DFT results

formula, space group, case, functional, remark, result
hexagonal gallium nitride, -, "Cr-for-Ga substitution, charge -1, spin 2, about C3v symmetry, nucleus: N with 3 Ga at 1.89 to 1.91 Å and 1 Cr at 2.10 Å, 2.1 Å from the atom with the most spin, mean of 3 alike", PBEsol on HSE06 geometries, -, isotropic part of the nitrogen-14 hyperfine tensor -0.02 MHz; ¹⁴N anisotropic hyperfine constant b (A∥ = a + 2b) -0.34 MHz; ¹⁴N NQCC -1.42 MHz; Voronoi spin population of the atom 0.055 electrons
wurtzite aluminum nitride, "P63mc, no. 186", "Ru-for-Al substitution, charge 0, spin 1/2, about C1 symmetry, nucleus: N with 3 Al at 1.84 to 1.88 Å and 1 Ru at 2.02 Å, 2.02 Å from the atom with the most spin, the higher in isotropic coupling's size of 2 such", r2SCAN on HSE06 geometries, in a test radical the isotropic part was over 25% off the all-electron value, isotropic part of the nitrogen-14 hyperfine tensor 11.0 MHz; ¹⁴N anisotropic hyperfine constant b (A∥ = a + 2b) 5.06 MHz